DFT results

| Compound | Space group | Case | Method | Remark | Maximum zone-center phonon frequency (no LO-TO splitting) [cm-1] |
|---|---|---|---|---|---|
| H6 Mn1 Na1 Rb1 | F-43m | - | PBEsol | without LO-TO splitting | 1709 |
| Ga1 Nb1 O4 | Pnc2 | - | PBEsol | without LO-TO splitting | 836 |
| Pt4 Ru1 Ta1 | F-43m | - | PBEsol | without LO-TO splitting | 319 |
| Co1 Ni3 Si4 Y2 | P-4m2 | - | PET-OMat-S (machine-learned potential) | without LO-TO splitting | 359 |
| S1 Se1 Sn1 Zn1 | P2/m | - | MACE-MPA-0 (machine-learned potential) | without LO-TO splitting | 199 |
| Ge1 O3 Si1 | P2/c | lattice fixed to that of SnSiO3 | r²SCAN | without LO-TO splitting | 1165 |
| IrCu5 | Cmmm | - | SevenNet-0 (machine-learned potential) | without LO-TO splitting | 225 |
| C3H9ClPb | P21/m | - | rVV10 | without LO-TO splitting | 3133 |